{"compound": "Al₂SeSCl₂", "space_group": "Pm", "system": "+1.2% uniaxial strain along [010]", "method": "rev-vdW-DF2", "onset of strong absorption (10 per μm) [eV]": 4.186, "reflectance at 589 nm [%]": 14.48, "refractive index at 589 nm": 2.228, "extinction coefficient at 589 nm": 0.000, "refractive index at 193 nm": 1.904, "extinction coefficient at 193 nm": 1.498}
{"compound": "V2ZrCo3", "space_group": "P4/mmm", "method": "DFT-r2SCAN", "remark": "doubtful", "shear modulus (Hill average) [GPa]": 77.09, "Young's modulus (Hill average) [GPa]": 201.8, "elastic constant C11 [GPa]": 255.7, "elastic constant C12 [GPa]": 121.6, "elastic constant C13 [GPa]": 138.6, "elastic constant C33 [GPa]": 281.1}
{"compound": "CoAg₄", "space_group": "Ibam", "system": "+0.75% uniaxial strain along [100]", "method": "MS1", "net moment [μB per atom]": 0.39}
{"compound": "In3AlP4", "space_group": "R-3m", "system": "+1.5% uniaxial strain along [0001]", "method": "DFT (LDA)", "remark": "doubtful", "density of states within about 0.2 eV of the Fermi level [states/eV per atom]": 0.507}